According to HISS, V_O with added Cl near the a-Al2O3/a-InGaZnO4 interface (a-Al2O3 side of interface 2, d = 0.4 Å) (remark: one site in one model; includes a wider rearrangement of the stack; an unsure charge correction; a lower structure may be missing; not checked against measurements) has a passivation energy with respect to molecular Cl2 for EF at midgap of amorphous InGaZnO4 (exothermic < 0) of 1.01 eV and a reaction energy for passivating the defect with HCl and liberating 1/2 H2, Fermi level at the middle of the amorphous InGaZnO4 band gap (exothermic negative) of 2.03 eV. According to HSE06, an O vacancy with added Cl near the interface of amorphous HfO2 on amorphous In2O3 (1.3 Å into the amorphous In2O3 from interface 1) (remark: one site in one model; a nearby site is lower; a lower state of another sort isn't counted; a lower structure may be missing; not checked against measurements) has a passivation energy with respect to molecular Cl2 for EF at midgap of amorphous In2O3 (exothermic < 0) of 1.25 eV and a reaction energy for passivating the defect with HCl and liberating 1/2 H2, Fermi level at the middle of the amorphous In2O3 band gap (exothermic negative) of 2.23 eV. At the HSE06 level, an O vacancy with added Cl near the interface of amorphous SiO2 on amorphous InGaZnO4 (1.6 Å into the amorphous SiO2 from interface 1) (remark: one site in one model; includes a wider rearrangement of the stack; not checked against measurements) shows a passivation energy with respect to molecular Cl2 for EF at midgap of amorphous InGaZnO4 (exothermic < 0) of -0.87 eV and a reaction energy for passivating the defect with HCl and liberating 1/2 H2, Fermi level at the middle of the amorphous InGaZnO4 band gap (exothermic negative) of 0.11 eV. According to r2SCAN, a Ga dangling bond (backed by two As and one O) with added Cl near the interface of Al2O3 on cation-terminated In0.5Ga0.5As(001) (0.4 Å into the In0.5Ga0.5As from interface 1, the upper cation-terminated (001) face of In0.5Ga0.5As against Al2O3) (remark: one site in one model; the site was built around H, so may be tight; a lower structure may be missing; not checked against measurements) has an energy change upon passivation, with atoms supplied by or released as Cl2 molecules and the Fermi energy at the center of the In0.5Ga0.5As bandgap (negative when exothermic) of -2.33 eV and a passivation reaction energy (negative if exothermic) from HCl, releasing 1/2 H2 (Fermi level at mid-gap of In0.5Ga0.5As) of -1.36 eV. According to HISS, an O vacancy with one extra Cl atom near the interface between (001)-oriented bixbyite In2O3 and an amorphous Al2O3 overlayer (0.0 Å past interface 1 into the bixbyite In2O3) (remark: one site in one model; includes a wider rearrangement of the stack; not checked against measurements) has a passivation reaction energy with respect to Cl2 molecules, with the Fermi level at midgap of bixbyite In2O3 (negative = exothermic) of -2.83 eV and a passivation reaction energy (negative if exothermic) from HCl, releasing 1/2 H2 (Fermi level at mid-gap of bixbyite In2O3) of -1.81 eV. At the r2SCAN level, a Si dangling bond (backed by two N and one O) with added Cl near the interface of SiO2 on Si3N4 (a-Si3N4 side of interface 2, d = 0.7 Å) (remark: one site in one model; the site was built around H, so may be tight; a lower structure may be missing; not checked against measurements) shows a passivation energy with respect to molecular Cl2 for EF at midgap of amorphous Si3N4 (exothermic < 0) of -2.88 eV and a reaction energy for passivating the defect with HCl and liberating 1/2 H2, Fermi level at the middle of the amorphous Si3N4 band gap (exothermic negative) of -1.91 eV. At the r2SCAN level, V_O with added Cl near the a-HfO2/a-InGa3Zn2O8 interface (a-InGa3Zn2O8 side of interface 1, d = 0.7 Å) (remark: one site in one model; a nearby site is lower; a lower state of another sort isn't counted; a lower structure may be missing; not checked against measurements) shows a passivation energy with respect to molecular Cl2 for EF at midgap of amorphous InGa3Zn2O8 (exothermic < 0) of -0.41 eV and a reaction energy for passivating the defect with HCl and liberating 1/2 H2, Fermi level at the middle of the amorphous InGa3Zn2O8 band gap (exothermic negative) of 0.56 eV. According to HSE06, V_O with added Cl near the a-HfO2/a-InGaZn4O7 interface (a-HfO2 side of interface 1, d = 0.2 Å) (remark: one site in one model; the defect moves or rebonds away from this site; a lower structure may be missing; not checked against measurements) has a passivation energy with respect to molecular Cl2 for EF at midgap of amorphous InGaZn4O7 (exothermic < 0) of 1.22 eV and a reaction energy for passivating the defect with HCl and liberating 1/2 H2, Fermi level at the middle of the amorphous InGaZn4O7 band gap (exothermic negative) of 2.20 eV.